Computed values

| Compound | Symmetry | Case | Method | Remark | Result |
|---|---|---|---|---|---|
| PdTeSe | Pmn2₁, #31 | - | r2SCAN | - | average DOS within approximately ±0.2 eV of the Fermi level 0.461 states/eV per atom |
| Mn2CoGe | P4/mmm | - | optPBE-vdW | - | average DOS within approximately ±0.2 eV of the Fermi level 0.860 states/eV per atom; mean Fermi velocity ⟨v_F⟩ 2.098 10⁵ m/s; spin polarisation in the vicinity of the Fermi level -23.89 %; largest on-site spin moment 2.293 Bohr magnetons; magneto-crystalline anisotropy energy per atom (positive values indicate an easy axis) 0.123 meV atom⁻¹; magnetocrystalline anisotropy energy per unit volume (positive values favor an easy axis) 1.623 MJ/m³ |
| PdAuGa₂ | P4/mmm, #123 | - | HSE06 | - | average DOS within approximately ±0.2 eV of the Fermi level 0.227 states/eV per atom; Hill shear modulus 16.58 GPa; modulus of elasticity (Hill average) 47.65 GPa; elastic tensor component C11 143.5 GPa; elastic tensor component C12 114.4 GPa; elastic tensor component C13 117.2 GPa |
| Ag₃Sn | P6₃/mmc, #194 | - | HSE12s | - | average DOS within approximately ±0.2 eV of the Fermi level 0.180 states/eV per atom |
| A15 Mo₃Pt | Pm3̄n, #223 | pressurized to 20 GPa | r2SCAN | - | average DOS within approximately ±0.2 eV of the Fermi level 0.918 states/eV per atom |
| ZrNi2Si2 | I4/mmm | -2% biaxial strain in the (100) plane | HSE06 | - | average DOS within approximately ±0.2 eV of the Fermi level 0.343 states/eV per atom; elastic strain energy 11.24 meV atom⁻¹; mean biaxial stress (tension positive) -6.875 GPa |
| rutile TaO₂ | - | +0.75% uniaxial deformation along [100] | LAK | - | average DOS within approximately ±0.2 eV of the Fermi level 0.343 states/eV per atom |
| AsTe2 | P-3m1 | - | r2SCAN | doubtful: the k-mesh, or the interpolation on it, may be too coarse | average DOS within approximately ±0.2 eV of the Fermi level 0.665 states/eV per atom; mean Fermi velocity ⟨v_F⟩ 9.305 10⁵ m/s |